{"compound": "InGaZnO4", "space_group": "P2/m", "system": "Al on Ga's site next to interstitial F, Ga and Zn ordered in rows, charge -1, atom: Al with 1 F at 1.82 Å and 5 O at 1.87 to 2.09 Å, part of the defect", "method": "PBEsol ΔSCF on r2SCAN geometries", "remark": "such values missed their lab check, which had only other elements", "Al 2p XPS chemical shift vs. Al on the Ga site (q = 0) [eV]": -0.29}